formula, symmetry, case, theory, remark, result
hexagonal Pt₃Pd₂Sr, "P6/mmm, #191", -, DFT-PBEsol, -, bulk modulus K 166 GPa
hexagonal Y₁₀Sb₃Te₃, "P6̄2m, #189", -, r²SCAN+rVV10, -, A({0001})/A_total from the Wulff construction 5.2 %
Pd5S2, C2/c, -, DFT-r2SCAN, -, E_f -0.2 eV atom⁻¹
tetragonal GaMg₂AgS₄, "I4̄2m, #121", (110)-oriented surface, r²SCAN+rVV10, from the mean of two faces 0.3 eV apart, electron affinity E_ea calculated with a semilocal XC functional 3.74 eV; ionization potential (semilocal DFT) 6.37 eV
tetragonal Ir₂Ni₃, "I4/mmm, #139", -, DFT-r2SCAN, -, density 15.36 g/cm³; decomposition energy ΔE_d (compound minus competing phases) 84 meV per atom; cohesive energy 5.57 eV atom⁻¹; electronic DOS g(E_F) 1.22 per eV per atom
triclinic TiZr₇O₁₆, "P1, #1", -, HSEsol, -, volume per atom 11 Å3/atom
orthorhombic CoMnP, "Pnma, #62", -, DFT-r2SCAN, -, E_f -0.6 eV atom⁻¹
matteuccite (NaHSO₄·H₂O), -, -, r²SCAN+rVV10, -, magnetic moment 0.0 μB/atom
hexagonal Ca₃SiO₅, "P6₃mc, #186", -, DFT-HSE06, -, calculated direct band gap 4.38 eV
orthorhombic InS, "Pnnm, #58", Co_In, "the study of a defect (r²SCAN, against HSE06's band edges)", -, E_f(defect) at E_F = (E_V + E_C)/2 for the most favorable chemical potentials 1.30 eV
tetragonal Al₇Ag₁₆YB₈O₃₂, "I4̄, #82", -, DFT-HSE06, -, volume per atom 11 Å3/atom
orthorhombic PtNi₄, "Imma, #74", -, DFT-r2SCAN, -, max. atomic moment 0.91 μB; saturation magnetization 0.69 T; absolute DOS spin polarization at E_F 78 %; energetic preference for ferromagnetism over the lowest-lying alternative ordering 44 meV per magnetic atom